* magnesium oxide [Fm-3m, #225], nearest-neighbor Li_Mg–Na_Mg pair, charge -1, spin 1/2, about Cs symmetry, nucleus: O with 6 Mg at 2.11 to 2.17 Å, 2.7 Å from the atom with the most spin: DD-PBE0 on HSE06 geometries (remark: HSE06, which gave the structure, may spread the hole too far) isotropic part of the ¹⁷O hyperfine tensor -18.7 MHz, anisotropic part b of the ¹⁷O hyperfine interaction (A∥ = a_iso + 2b) -20.3 MHz, e²qQ/h for ¹⁷O -2.38 MHz, spin density integrated over the atom's Voronoi cell 0.117 electrons
* Zn interstitial in a-SnO2, charge state q = +2, electron chemical potential at midgap, average over the cells' most stable sites: HSE06 on r2SCAN geometries (remark: not checked against measurements; a learned potential made the glass) solution energy with a gas-phase Zn atom as reference -5.56 eV
* reaction Hf(CH3O)(MeCp)2(CH3)(NH2)* → Hf(CH3O)(MeCp)2(CH3)(NH)* + H* on Hf/N-terminated HfN(100): harmonic transition-state theory on r2SCAN+rVV10//rev-vdW-DF2 (remark: the same calculation in rev-vdW-DF2 missed its lab check on barriers; DFT didn't follow the whole path) log10(k_f/s⁻¹) at 200 °C 3.2, log10(k_f/s⁻¹) at 300 °C 5.0, log10(k_f/s⁻¹) at 400 °C 6.2, log10 of the reverse rate constant in s⁻¹ at 300 °C, per site at unit coverages 0.9
* BiSbTe3 [P2/m, #10], Be_Sb, chemically ordered alloy: HSE06 + a hydrogenic model with r2SCAN's band mass (remark: an unsure finite-size correction; spin-orbit coupling matters here, and is left out; this method missed its lab check) acceptor ionization energy (1−/0) 0.00 eV, (1−/0) acceptor level below the conduction band 0.63 eV
* initially bare 4H-SiC(11-20), after adsorbing 14.9 O per nm², removal of one surface atom as Si(g), 1.07 nm² cell: rev-vdW-DF2//r2SCAN+rVV10 (remark: not checked against measurements; a lower structure may exist; a rebuilt layer, which a real surface needn't reach; an upper bound) lowest removal energy found among the sites, with any ligands supplied by the surface 7.05 eV
* polar orthorhombic (Pca21) HfO2 with Ba on 3.12% of the cation sites and Nb on 6.25% of the cation sites, stress-free, one quasi-random Hf29Nb2BaO64 cell, uniform polarization reversal with the polar and spacer layers swapping roles: DFT-LDA (remark: not checked against measurements; the band's highest image may be no saddle; another path to the same state is lower) ferroelectric switching barrier 114.1 meV per formula unit
* non-crystalline In–Ga–Zn oxide with [In]:[Ga]:[Zn] = 1:3:2, O atom (bonded to 1 In, 2 Ga and 1 Zn at 1.83 to 2.52 Å), quenched, defect-free, sample ID 8: r2SCAN with semicore states (remark: such values missed their lab check; a learned potential made the glass) ¹⁷O QCC (C_Q) -2.23 MHz
* surface obtained by adding 10.9 F atoms per nm² to bare Al(111), recoil ejection of AlF from the surface, AlF given 8.323 eV along the outward surface normal as one unit, bound by 4 Al-F bonds, Al 1.55 Å beneath the top atom, 0.83 nm² cell, T = 0 K, one MD run, leaving fragment counted as the kicked atoms and any ligands that stayed on them, without those that detached: r2SCAN molecular dynamics restoring force acting on the outgoing fragment, t = 152.04 fs -1.93 eV/Å, restoring force acting on the outgoing fragment, t = 194.54 fs -1.16 eV/Å